Compound & Symmetry & Case & Theory & Remark & Result \\
\hline
Ag$_2$LaO$_4$ & I4$_1$/a & neutral Va$_{La}$, 28-atom host supercell, chemical potentials taken from the elemental phases & HSE06 hybrid DFT & doubtful: it includes the strain energy of another functional's geometry & formation energy 10.48 eV \\
YPt2Cu2 & I4/mmm & neutral Cu interstitial, 25-atom cell, from the pure elements & r2SCAN meta-GGA & - & formation energy 0.64 eV \\
FePt3Ga & C2/c & - & GGA-PBEsol & - & longitudinal speed of sound in a polycrystal 4.383 km/s; transverse speed of sound in a polycrystal 2.057 km/s; elastic Debye temperature 284.3 K \\
AlMn$_3$Nb$_2$ & P6$_3$/mmc & (10-10) surface plane, slab thickness = 8.3 Å & PBEsol+DMFT & - & largest lasting moment of a d shell in the paramagnet 3.161 μB; largest instantaneous moment of a d shell 3.399 μB \\
Sn$_6$CuAu$_5$ & P-31m & - & r2SCAN meta-GGA & - & calculated band gap 0.00 eV \\
Ag$_8$Pd & I4/mmm & - & HISS & - & density of states within about 0.2 eV of the Fermi level 0.201 states/eV per atom \\
Ag$_2$MgSiS$_4$ & Fmm2 & - & mBJ & - & onset of strong absorption (10 per μm) 4.065 eV; reflectance at 589 nm 14.80 %; refractive index at 589 nm 2.250; extinction coefficient at 589 nm 0.000; refractive index at 193 nm 2.438; extinction coefficient at 193 nm 1.075 \\
Sn3Ge11Si2 & P3m1 & Sb substituting for Ge (site 8 of 11), 1 in 33 & HSE06 hybrid DFT & - & calculated gap between filled and empty levels 0.000 eV \\
W$_2$Sc$_2$C$_3$ & C2/m & - & GGA-PBEsol & - & density of states within about 0.2 eV of the Fermi level 0.332 states/eV per atom; shear modulus (Hill average) 127.4 GPa; Young's modulus (Hill average) 308.3 GPa; Poisson's ratio (Hill average) 0.210; longitudinal speed of sound in a polycrystal 6.112 km/s; transverse speed of sound in a polycrystal 3.704 km/s \\
Cd$_3$SSe$_2$ & P3m1 & P$_{Se}$ (site 2 of 4), x_P = 8.33% & r2SCAN meta-GGA & doubtful: the moment doesn't fit the electron count, so bands are partly filled on this k-mesh & net spin moment of the cell 0.556 μB; largest spin moment on one atom 0.103 μB \\
vacancy-ordered double perovskite rubidium hexabromopalladate & - & (1 1 0) surface plane, slab thickness = 3.6 Å & r²SCAN+D3(BJ)-ATM & - & electron affinity 5.30 eV \\
IrBaGe & P4/nmm & (1 0 0) surface plane, slab thickness = 10.5 Å & HISS+SOC & - & density of states within about 0.2 eV of the Fermi level 0.424 states/eV per atom \\
Cd$_2$STe & Pmc2$_1$ & (0 1 0) surface plane, slab thickness = 15.0 Å & DFT-LDA & - & calculated smallest direct gap 0.667 eV \\
Nb$_2$Te$_3$ & C2/m & (0 1 0) surface plane, slab thickness = 5.5 Å & GGA-PBEsol & - & density of states within about 0.2 eV of the Fermi level 0.587 states/eV per atom \\
Sc2AsSe & - & (11-20) film, about 10 Å thick ({110} on the underlying cubic axes), with Lu for the outermost Sc & GGA-PBEsol & - & density of states within about 0.2 eV of the Fermi level 0.442 states/eV per atom \\
Mo$_2$W$_2$Si$_6$GeC$_9$ & R3m & middle pair & HSE06 hybrid DFT & doubtful: it includes the strain energy of another functional's geometry & interaction energy of the pair (negative for attraction) -3.099 eV \\
pyrite platinum pernitride & - & Br$_{Pt}$, 1 in every 8 substituted & r²SCAN-L & doubtful: it includes the strain energy of another functional's geometry & substitution energy 5.90 eV \\
Cd$_6$S$_5$Se & P1 & - & RS-DDH & - & calculated widest gap near the Fermi level 2.243 eV; calculated gap between filled and empty levels 2.243 eV \\
InAlB$_4$SbAs$_5$ & Cm & - & GGA-PBEsol & doubtful & density of states within about 0.4 eV of the Fermi level 0.183 states/eV per atom \\
SrHI (strontium hydride iodide) & - & two-dimensional (2D) nanosheet & HSE06 hybrid DFT & - & electron affinity 2.20 eV \\
CuSc$_2$Y & Cmcm & - & r2SCAN meta-GGA & - & lattice constant a 4.655 Å; lattice constant b 11.05 Å; lattice constant c 7.212 Å \\
Y3Cu4Si4 & C2/m & - & AM05 & - & density of states within about 0.4 eV of the Fermi level 0.245 states/eV per atom \\
Ga$_3$Co$_7$ & C2/m & (1 1 0) surface plane, slab thickness = 7.6 Å & r2SCAN meta-GGA & doubtful & work function 4.48 eV \\
AgPd$_2$Sr$_2$ & P4/mbm & (1 0 0) surface plane, slab thickness = 14.8 Å & HSE06 hybrid DFT & - & work function 2.30 eV \\
Mg2VRh5B2 & P4/mbm & Ti substituting for V, 1 in 4 & r²SCAN+rVV10 & - & substitution energy -1.05 eV \\
In$_4$Rh & P2/m & neutral In$_{Rh}$, 30-atom supercell & r2SCAN meta-GGA & - & density of states within about 0.4 eV of the Fermi level 0.457 states/eV per atom \\
Zn$_6$Ir$_2$Mg & R-3m & (11-20) surface plane, slab thickness = 7.3 Å & r2SCAN meta-GGA & doubtful & density of states within about 0.2 eV of the Fermi level 0.324 states/eV per atom \\
Ge$_5$Si & P2$_1$/m & - & r2SCAN meta-GGA & - & volume 22.3 Å³/atom \\
PtLa$_3$Te$_2$ & - & thin film exposing the (100) face, about 9 Å thick, orientation given in the ordered crystal's axes, with sulfur in place of the outermost tellurium & GGA-PBEsol & - & mean distance to the nearest neighbour 2.868 Å; height between the outermost atoms 6.665 Å; distance from a replaced site to the nearest atom of the rest of the film 2.838 Å \\
Bi$_2$AcLi$_2$Rb & P-3m1 & - & MACE-MPA-0 (machine-learned potential) & - & elastic constant C44 12.44 GPa; Poisson's ratio (Hill average) 0.189; longitudinal speed of sound in a polycrystal 2.393 km/s; transverse speed of sound in a polycrystal 1.483 km/s; elastic Debye temperature 149.9 K \\
AgAuZr$_2$ & P4mm & neutral C$_{i}$, 32-atom supercell & r2SCAN meta-GGA & - & largest shift of a host atom 0.465 Å \\
6R-tantalum diselenide & - & Ba$_{Ta}$ (site 2 of 2), 1 in every 8 substituted & vdW-DF3-opt2 & - & density of states within about 0.4 eV of the Fermi level 0.516 states/eV per atom \\